Computed values

compound	case	theory	remark	result
the reaction SiH4* → SiH3* + H* on Si-terminated tetragonal MoSi2(112) precovered with 1.8 C6H6 per nm²	1.65 nm² cell	rev-vdW-DF2	this method missed its lab check on clean surfaces' barriers	intrinsic activation energy of the surface step, from the adsorbed reactant 0.47 eV; transition-state energy referenced to the vapour-phase reactant 0.16 eV
reaction AlCpI2* → AlI2* + (Cp)* on Al/Cu-terminated θ-CuAl2(101)	-	r²SCAN+rVV10//rev-vdW-DF2	the same calculation in rev-vdW-DF2 missed its lab check	intrinsic activation energy of the surface step, from the adsorbed reactant 0.59 eV; transition-state energy referenced to the vapour-phase reactant -1.51 eV
reaction NiCp(NO)* → Ni(NO)* + (Cp)* on Ni/Si-terminated NiSi(111) precovered with 5.2 CH3 per nm²	1.16 nm² of surface per periodic cell	r²SCAN+rVV10//rev-vdW-DF2	the same calculation in rev-vdW-DF2 missed its lab check on clean surfaces' barriers; the layer rearranges into a higher form than its reference, and a lower one may exist; an adsorbed state may be short-lived; a lower path may have been missed	intrinsic activation energy of the surface step, from the adsorbed reactant 2.16 eV
the reaction Al(acac)(CH3)* → Al(CH3)* + acac* on Pt(111)	acac: acetylacetonate	optB88-vdW//rev-vdW-DF2	the same calculation in rev-vdW-DF2 missed its lab check; DFT didn't follow the whole path	intrinsic activation energy of the surface step, from the adsorbed reactant 1.51 eV
the reaction N2H4* → 2 NH2* on Ru(0001) precovered with 1.3 hfac per nm²	1.59 nm² cell, hfac: hexafluoroacetylacetonate	r²SCAN+rVV10//rev-vdW-DF2	the same calculation in rev-vdW-DF2 missed its lab check on clean surfaces' barriers	intrinsic activation energy of the surface step, from the adsorbed reactant 0.72 eV; reverse activation barrier from the separately adsorbed products 1.82 eV
*HCOOH → *COOH + *H on Rh(111) predosed with fluorine to 9.9 atoms nm⁻²	1.01 nm² of surface per periodic cell	rev-vdW-DF2	this method missed its lab check on clean surfaces' barriers; the barrier may be too high, as the path starts above the reactants' lowest state	intrinsic activation energy of the surface step, from the adsorbed reactant 1.08 eV; reverse activation barrier from the separately adsorbed products 0.82 eV
bond-breaking step that turns adsorbed SiClI into adsorbed SiCl plus iodine adatom on Si/Ti-terminated Ti5Si3(0001)	-	optB88-vdW//rev-vdW-DF2	the same calculation in rev-vdW-DF2 missed its lab check; the program warned about an electronic state; further bonds break past the saddle	intrinsic activation energy of the surface step, from the adsorbed reactant 0.96 eV
the reaction SiH2I2* → SiH2I* + I* on Si-terminated NbSi2(10-12) precovered with 7.8 CH3O per nm²	1.53 nm² cell	RPBE//rev-vdW-DF2	the surface itself rearranges; it may split as it lands; the saddle has no imaginary mode on a rigid slab; the layer rearranges into a higher form than its reference, and a lower one may exist; the reactant is unbound in this method, so this means little	intrinsic activation energy of the surface step, from the adsorbed reactant 4.93 eV
surface reaction Mo((CH3)3CN)2(N(CH3)2)2* -> Mo((CH3)3CN)(N(CH3)2)2* + (CH3)3CN* on NH/Mo(321) at 9.0 NH per nm²	1.67 nm² of surface per periodic cell	r²SCAN+rVV10//rev-vdW-DF2	the same calculation in rev-vdW-DF2 missed its lab check on clean surfaces' barriers; the layer rearranges into a higher form than its reference, and a lower one may exist; it may split as it lands; the barrier may be far too high, as the path may not begin at the reactant's lowest pose; the search may have missed a lower arrangement of the layer; DFT didn't follow the whole path	intrinsic activation energy of the surface step, from the adsorbed reactant 2.47 eV
dissociation of SiH3F* into SiH2F* and H* on the Si-terminated HfSi(210) surface (lattice parameters b < c < a)	-	RPBE//rev-vdW-DF2	-	intrinsic activation energy of the surface step, from the adsorbed reactant 0.32 eV; transition-state energy referenced to the vapour-phase reactant -0.45 eV
RuH2(PF3)(ads) → RuH2(ads) + PF3(ads) on mixed-terminated (Al/Ru) RuAl(110)	-	rev-vdW-DF2	this method missed its lab check; a ligand is bound by another atom than usual; the saddle has no imaginary mode on a rigid slab	intrinsic activation energy of the surface step, from the adsorbed reactant 0.12 eV
reaction Al(Me-amd)(C2H5)* → Al(C2H5)* + Me-amd* on Al/Cu-terminated η2-CuAl(001) (axes b < c < a)	Me-amd: N,N'-dimethylacetamidinate	rev-vdW-DF2	this method missed its lab check	intrinsic activation energy of the surface step, from the adsorbed reactant 1.04 eV
SiH3Cl* → SiH2Cl* + H* on the Si-terminated TaSi2(10-12) surface with 7.9 CH3O/nm² preadsorbed	1.53 nm² of surface per periodic cell	r²SCAN+rVV10//rev-vdW-DF2	the same calculation in rev-vdW-DF2 missed its lab check on clean surfaces' barriers; the surface itself rearranges; an adsorbed state may be short-lived; it may split as it lands; the layer has a lower arrangement that the search missed; the saddle has no imaginary mode on a rigid slab; the search may have missed a lower arrangement of the layer; may include a further rebuilding of the surface; the saddle is mainly another motion than the bond's breaking	intrinsic activation energy of the surface step, from the adsorbed reactant 0.36 eV
the reaction Al(Me-amd)I2* → AlI2* + Me-amd* on Al-terminated Ni2Al3(10-11)	Me-amd: N,N'-dimethylacetamidinate	RPBE//rev-vdW-DF2	an adsorbate has partly split; only an estimate, as no saddle converged	intrinsic activation energy of the surface step, from the adsorbed reactant 1.24 eV
Rh(CH2CHCH2)(CO)2* → Rh(CH2CHCH2)(CO)* + CO* on Al(CH3)-precovered (4.0 nm⁻²) Al/Rh-terminated RhAl(110)	1.01 nm² of surface per periodic cell	RPBE//rev-vdW-DF2	an adsorbed state may be short-lived	intrinsic activation energy of the surface step, from the adsorbed reactant 0.06 eV
reaction Ir(CH2CHCHCH2)(Cp)* → Ir(CH2CHCHCH2)* + (Cp)* on Ir(211) precovered with 7.7 NH per nm²	1.82 nm² of surface per periodic cell	r²SCAN+rVV10//rev-vdW-DF2	the same calculation in rev-vdW-DF2 missed its lab check on clean surfaces' barriers	intrinsic activation energy of the surface step, from the adsorbed reactant 1.00 eV
adsorbed AlCl3 → adsorbed AlCl2 + adsorbed Cl on Al/Ni-terminated NiAl(110) bearing 1.2 iPr-amd ligands per nm²	1.64 nm² cell, iPr-amd: N,N'-diisopropylacetamidinate	RPBE//rev-vdW-DF2	the barrier may be too high, as the path starts above the reactants' lowest state; the reactant is unbound in this method, so this means little	intrinsic activation energy of the surface step, from the adsorbed reactant 0.17 eV
AlH3Br* → AlH2Br* + H* over the clean Al-terminated D023-ZrAl3(110) surface	-	optB88-vdW//rev-vdW-DF2	the same calculation in rev-vdW-DF2 missed its lab check	intrinsic activation energy of the surface step, from the adsorbed reactant 0.06 eV
splitting of adsorbed WO2Cl2 into adsorbed WOCl2 and one O adatom on the Si-terminated (112) face of tetragonal WSi2 precovered with oxygen at an areal density of 12.1 atoms/nm²	1.24 nm² of surface per periodic cell	optB88-vdW//rev-vdW-DF2	the same calculation in rev-vdW-DF2 missed its lab check on clean surfaces' barriers; the surface itself rearranges; the layer rearranges into a higher form than its reference, and a lower one may exist; an adsorbed state may be short-lived; it may split as it lands; the barrier may be far too high, as the path may not begin at the reactant's lowest pose; may include a further rebuilding of the surface; only an estimate, as no saddle converged	intrinsic activation energy of the surface step, from the adsorbed reactant 0.26 eV
the reaction Hf(N(CH3)2)(NH3)(Cp)* → Hf(HN(CH3)2)(NH2)(Cp)* on Hf/N-terminated HfN(100)	-	RPBE//rev-vdW-DF2	only an estimate, as no saddle converged	intrinsic activation energy of the surface step, from the adsorbed reactant 1.07 eV
surface reaction PtF6* → PtF5* + F* over PtSi(011), Si-terminated, axes b < a < c, with a preadsorbed Pt density of 17.7 per nm²	1.58 nm² of surface per periodic cell	RPBE//rev-vdW-DF2	-	intrinsic activation energy of the surface step, from the adsorbed reactant 1.00 eV; transition-state energy referenced to the vapour-phase reactant -1.70 eV; ΔETS relative to the clean surface (gas-phase reference for both) 3.84 eV
the reaction SiN(C(CH3)(NCH(CH3)2))(CH(CH3)2)* → iPr-amd* + Si* on Co/Si-terminated CoSi2(110)	iPr-amd: N,N'-diisopropylacetamidinate	rev-vdW-DF2	this method missed its lab check	intrinsic activation energy of the surface step, from the adsorbed reactant 0.93 eV
reaction HCl* → Cl* + H* on Ru/Si-terminated CsCl-type RuSi(110) precovered with 8.2 Cl per nm²	0.97 nm² of surface per periodic cell	RPBE//rev-vdW-DF2	the surface itself rearranges; the layer has a lower arrangement that the search missed; the layer rearranges into a higher form than its reference, and a lower one may exist; the search may have missed a lower arrangement of the layer	intrinsic activation energy of the surface step, from the adsorbed reactant 1.17 eV
SiCl4(ads) → SiCl3(ads) + Cl(ads) on Si-terminated Mo3Si(110) at an Cl precoverage of 4.4 nm⁻²	1.35 nm² of surface per periodic cell	rev-vdW-DF2	this method missed its lab check on clean surfaces' barriers; DFT didn't follow the whole path	intrinsic activation energy of the surface step, from the adsorbed reactant 0.24 eV; reverse activation barrier from the separately adsorbed products 1.57 eV
reaction Sc(MeCp)3* → Sc(cyclo[C(CH2)CHCHCHCH])(MeCp)2* + H* on Al/Sc-terminated Al3Sc(111) precovered with 2.5 CH3CH(CH2)CH3 per nm²	2.03 nm² of surface per periodic cell	optB88-vdW//rev-vdW-DF2	the same calculation in rev-vdW-DF2 missed its lab check on clean surfaces' barriers; the surface itself rearranges; the layer rearranges into a higher form than its reference, and a lower one may exist	intrinsic activation energy of the surface step, from the adsorbed reactant 1.32 eV; ΔETS relative to the clean surface (gas-phase reference for both) -0.11 eV
the reaction SiFI* → SiF* + I* on Si-terminated ZrSi2(021) (axes c < a < b)	-	rev-vdW-DF2	this method missed its lab check	intrinsic activation energy of the surface step, from the adsorbed reactant 0.20 eV
Mo(NH3)(PF3)4* → Mo(NH2)(PF3)4* + H* on the Mo/N-terminated β-Mo2N(001) surface	-	RPBE//rev-vdW-DF2	-	intrinsic activation energy of the surface step, from the adsorbed reactant 1.04 eV
the reaction Ta(CH3)3Cl2* → Ta(CH2)(CH3)2Cl2* + H* on Al-terminated Al3Ta(110) precovered with 7.2 Cl per nm²	1.4 nm² cell	optB88-vdW//rev-vdW-DF2	the same calculation in rev-vdW-DF2 missed its lab check on clean surfaces' barriers; the surface itself rearranges; the layer rearranges into a lower form than its reference; the layer has a lower arrangement that the search missed; counts from the reactant's rearranged layer; may include a further rebuilding of the surface; a lower path may have been missed	intrinsic activation energy of the surface step, from the adsorbed reactant 1.74 eV
the reaction Si2Cl6* → 2 SiCl3* on Co/Si-terminated CoSi(100) precovered with 20.5 Co per nm²	1.17 nm² cell	r²SCAN+rVV10//rev-vdW-DF2	the same calculation in rev-vdW-DF2 missed its lab check on clean surfaces' barriers; the energy of spin polarization is rev-vdW-DF2's; it may split as it lands; the path may rise further; only an estimate, as no saddle converged; the slab's lower magnetic state isn't used; further bonds break past the saddle; the top lies below the separated reactants or products	intrinsic activation energy of the surface step, from the adsorbed reactant -0.01 eV
CH2CHCH(ads) → CHCHCH(ads) + H(ads) on C54-TiSi2(131) (Si/Ti termination, a < b < c)	-	RPBE//rev-vdW-DF2	-	intrinsic activation energy of the surface step, from the adsorbed reactant 0.84 eV